Simulation summary

With PBEsol+DMFT, we obtain for MnAl (space group P4/mmm) (+3% strain along the [110] axis, no transverse cell relaxation) a largest long-lived d-shell local moment in the paramagnetic state of 2.346 μB and a maximum short-time (τ = 0) d-shell moment of 2.817 μB.
With MACE-MPA-0 (machine-learned potential), we obtain for Sr$_{2}$Cu$_{2}$MgO$_{2}$Se$_{2}$ (space group I4/mmm) an elastic constant C$_{11}$ of 153.9 GPa, an elastic constant C$_{12}$ of 57.24 GPa, an elastic constant C$_{13}$ of 41.45 GPa, an elastic constant C$_{33}$ of 95.60 GPa and an elastic constant C$_{44}$ of -5.46 GPa.
With DFT (PBEsol), we obtain for ReFe$_{4}$Co$_{4}$Ni (space group P4mm) a largest single-site spin moment (m$_{max}$) of 2.673 μB.
With v2-sregTM, we obtain for C$_{32}$H$_{30}$O$_{8}$S$_{2}$ (space group P$\bar{1}$) (remark: doubtful: the result may have an error that comes from the set-up or the analysis) a m$_{e}$* of 4.19 m0.
With DFT (r2SCAN), we obtain for Co$_{2}$Pt$_{2}$Cu$_{3}$ (space group C2/m) a ΔE$_{f}$ of 0.0 eV/atom.
Calculations on Mo3Ru2Ni (space group P-6m2) with hybrid DFT (HSE06) yield a K$_{0}$ of 290 GPa.
Calculations on BiSb$_{3}$P$_{4}$S$_{4}$ (space group P1) with r2SCAN+D3(BJ) yield a ΔE$_{f}$ of -0.1 eV/atom.
Calculations on Ta$_{2}$PtNiCu$_{2}$Al$_{2}$ (space group P$\bar{4}$m2) with hybrid DFT (HSE06) yield a softest optical mode frequency at q = 0 (negative if unstable) of 46.19 cm⁻¹.
Calculations on Ti$_{5}$Ru$_{3}$Ga$_{2}$ (space group P3m1) with PET-OMat-S (machine-learned potential) yield a ΔE$_{f}$ of -0.2 eV/atom.
With PET-OMat-S (machine-learned potential), we obtain for PdCu$_{4}$Ni$_{2}$ (space group P$\bar{1}$) a ΔE$_{f}$ of 0.0 eV/atom.
With DFT (PBEsol), we obtain for HfCoPdIn (space group P4/nmm) a ρ of 12.01 g/cc and a mean nearest-neighbour distance of 2.703 Å.
With DFT (PBEsol), we obtain for Ti$_{5}$V (space group Amm2) an average volume per atom of 16 Å^3/atom.
With PBEsol+DMFT, we obtain for Fe$_{3}$GaGe$_{2}$ (space group P6/mmm) a calculated bandgap energy of 0.0 eV.
With hybrid DFT (HSE06), we obtain for SrLa$_{2}$SnO$_{6}$ (space group R3) (R3 ordered phase, 67% dissimilar pairs) (remark: doubtful: a label or description may not fit the structure that was computed) a unit-cell edge length a of 6.097 Å, a c-axis length of 14.48 Å, a ρ of 6.200 g/cc and a mean nearest-neighbour distance of 2.180 Å.
With SevenNet-0 (machine-learned potential), we obtain for MgGeIn$_{2}$Ga$_{2}$O$_{8}$ (space group Cm) (remark: doubtful: it relaxed to a cell whose proportions differ from the given one's by over 8%) an average volume per atom of 13 Å^3/atom.
Calculations on Sc$_{2}$VAsO$_{8}$ (space group Amm2) with rMS-RPBEl yield a median photon energy of the optical transitions of 7.626 eV.